Simulation summary

When the band of the skeletal bend at CH bonded to two C (the 2nd highest in wavenumber of 3 such; one mode per cell) at the reacting site after the step N-H* + SiPh(OMe)3 → N-SiPh(OMe)2* + MeOH on (0001) surface of β-Si3N4 bearing 6.0 NH2 and 6.0 NH per square nanometer (1.5 nm² cell) is calculated with r²SCAN+rVV10 (remark: not checked against measurements; the product may have lower forms), the infrared intensity (per cell, field normal to the surface) is 0.1 km/mol. When the band of the Ga-O stretch of OH bonded to Ga (one mode per cell) at the reacting site after the step Ga-O-H* + HfCl4 → Ga-O-HfCl3* + HCl (earlier: GaMe3 binds at O-H and loses Me as CH4, then H2O replaces the grafted group's Me with OH, releasing CH4 (twice)) on Q³ α-cristobalite SiO2(101) surface (4.9 SiOH nm⁻²) (1.6 nm² cell) is calculated with DFT (PBEsol) (remark: not checked against measurements; another conformer than in r2SCAN+rVV10; the product may have lower forms; less sure, as it couples to atoms that were held), the infrared intensity (per cell, field normal to the surface) is 5.1 km/mol. When the band of the Ru-O stretch of O bonded to Mo and Ru (one mode per cell) at the reacting site after the step MoO2Cl2 → MoO2Cl* + Cl* on Ru(0001), with a quarter layer of O in hcp hollows (2×2) (1.0 nm² cell) is calculated with rev-vdW-DF2 (remark: not checked against measurements; the product may have lower forms), the infrared intensity (per cell, field normal to the surface) is 0.7 km/mol. When the band of the bend of SiH bonded to three Si (2 modes per cell) at the reacting site after the step Ge2H6(g) → Ge2H5* + H* (at two bonded surface atoms (bare Si and bare Si)) on otherwise hydrogen-covered silicon (110) face (1.3 nm² cell) is calculated with rev-vdW-DF2 (remark: not checked against measurements; the product may have lower forms), the infrared intensity (per cell, field normal to the surface) is 31 km/mol.